Calculated properties

| Formula | Space group | System | Functional | Remark | Result |
|---|---|---|---|---|---|
| amorphous HfO2 with 6.7 OH/nm² | - | reaction O-H* + WCl5 → O-WCl4* + HCl, 1.19 nm² cell | ωB97M-V//r2SCAN+rVV10 | not checked against measurements; one patch of a glass that a learned potential made; other bonds change too | adsorbed-product state energy with respect to the isolated reactants -2.31 eV; reaction energy between isolated reactants and isolated products -1.82 eV; desorption energy of the gaseous by-product 0.49 eV |
| ruthenium aluminide | Pm-3m | vacancy-mediated Al self-diffusion jump, 2.98 Å jump with fractional vector 1, 0, 0 | RPBE + a wind-force scattering model | the same calculation in r2SCAN missed its lab check; not relaxed in its magnetic state; its sign is often wrong in transition metals | electron-wind parameter K = ρZ_wind for I ∥ jump vector, counted negative when the wind drives the atom along the electron flow 106 uOhm cm |
| amorphous InGaZnO4 of low density (5.24 g/cm³) | - | O atom (neighbours Ga at 1.81 Å (which has 4 O), Zn at 1.89 Å (3 O), In at 2.08 Å (5 O)), defect-free, quenched sample 4 | LAK ΔSCF on r2SCAN geometries | not checked against measurements; a learned potential made the glass | O 1s BE shift vs. mean O BE of the defect-free film 0.64 eV |
| HfZrO4 | Pc | vacancy of Hf next to interstitial H, polar orthorhombic phase, Hf and Zr in alternate (001) planes, charge -3, C1 symmetry, local vibrational mode: the 2nd highest of 2, a bend or wag of H across its bond to O | DFT-r2SCAN | - | ω_harm 848 1/cm; ¹⁸O-labelled mode wavenumber in the harmonic approximation (label replacing one ¹⁶O at 0.97 Å from the H of the defect) 843 1/cm |